Computed values

At the r2SCAN level, Os6GaB3 (P-6m2) shows a bulk modulus of 342 GPa.

At the PBE level, RhPt$_{3}$Zn$_{4}$ (Im$\bar{3}$m) shows a bulk modulus of 177 GPa.

According to r2SCAN, Li$_{4}$Mg$_{3}$O$_{5}$ (R$\bar{3}$m) has a bulk modulus of 125 GPa.

According to r2SCAN, KLaTa2O7 (Amm2) has a bulk modulus of 82 GPa.